First-principles data

## CoAg2Cu [P4/mmm, no. 123], on the lattice of CoPt2Cu
DFT (PBEsol) results
c13: 180.6 GPa
c33: 219.9 GPa
c44: 106.1 GPa
max. atomic spin moment ms: 1.651 μ_B
Voigt-Reuss-Hill Poisson ratio ν_VRH: 0.363
polycrystalline longitudinal elastic wave velocity vl: 5.030 km s⁻¹

## Ni2In-type CaH2 [P63/mmc], started as P63/mmc
HSE06+BSE results
median of the energy distribution of optical transitions: 4.607 eV